Formula; Symmetry; Case; Theory; Film's refractive index n at 242 nm; Film's extinction coefficient k at 242 nm
BaBi₂Ta₂O₉; Fmm2; gap: HSE06, wavelength: 242, period: 100, width: 30, height: 150; r2SCAN with the gap of HSE06, with independent particles; 2.98; 0.21